formula; symmetry; case; method; result
Ba2SrCaTi4O12; I4/mmm; -; r2SCAN; volume per atom 12.2 Å^3/atom
B2NP; R3m; (11-20) surface, 7.2 Å film; LDA; CBM depth below vacuum 5.09 eV